Task: estimate the band alignment (HSE06, as a correction to r2SCAN+rVV10) result for a (11-20) slab of Cu3VTe3Se in R3m (against: InP).
Answer: HSE06 conduction band offset relative to InP 0.63 eV, HSE06 valence band offset (hole barrier) from InP -0.99 eV and minimum band offset relative to InP (HSE06) -0.99 eV